DFT results

a-InGaZnO4, O atom (bonded to 2 In and 2 Zn; 3.12 Å from the defect) at an O vacancy holding one H (charge -1; as H on metal; the missing O was bonded to 2 Ga and 1 Zn; nearest metals Ga at 1.9 Å, Zn at 2.5 Å, Ga at 2.9 Å, Ga at 3.1 Å and In at 3.6 Å) by HSE06 on r2SCAN geometries (remark: such values missed their lab check; a learned potential made the glass; metals trap two of the electrons, and in HSE06 such forms are almost never as stable as charge +1; includes a lasting rearrangement of the glass; the sign means little, as η is near 1) → quadrupole coupling C_Q of ¹⁷O 2.36 MHz
(001) twin boundary in monoclinic ZrO2 by HSE06 (remark: not checked against measurements; may depend on the cell's size) → work of separation 2.52 J/m²
C2H4 on Si/Ti-terminated Ti5Si3(0001) by rev-vdW-DF2 (remark: this method missed its lab check; the program warned about an electronic state) → adsorption energy (negative if bound) -1.95 eV, formation energy (against CH4(g) and H2(g)) 0.41 eV
added Ru atom in a-MoN, optimized from starting points in the largest free-volume pockets, avg. over sites by r²SCAN (remark: a learned potential made the glass) → Bader charge of Ru (at rest) 0.34 e, Bader volume of Ru (at rest) 14.5 Å³, magnetic moment of Ru (at rest) 0.0 μB, distance from Ru to its nearest atom (at rest) 2.03 Å